DFT results

rev-vdW-DF2 gives the surface reaction hfac(ads) + H2O(ads) → Hhfac(ads) + OH(ads) on Ru(0001) (Hhfac: hexafluoroacetylacetone (enol), hfac: hexafluoroacetylacetonate) (remark: this method missed its lab check; a lower minimum lies just before the saddle) an activation energy relative to the separately adsorbed reactants of 0.10 eV.
optB88-vdW//rev-vdW-DF2 predicts that the elementary step CH2C* + O* → CHC* + OH* on Mo(321) (remark: the same calculation in rev-vdW-DF2 missed its lab check) has an activation energy relative to the separately adsorbed reactants of 1.38 eV.
r2SCAN+rVV10//rev-vdW-DF2 gives the elementary step CH2CH(CH)O* + O* → CH2CH(C)O* + OH* on Rh(211) (remark: the same calculation in rev-vdW-DF2 missed its lab check; the slab's lower magnetic state isn't used) an activation energy relative to the separately adsorbed reactants of 1.33 eV.
rev-vdW-DF2 gives the reaction BH3* + F* → BH2* + HF* on Ir(211) (remark: this method missed its lab check; an earlier saddle may be higher) an activation energy relative to the separately adsorbed reactants of 0.67 eV.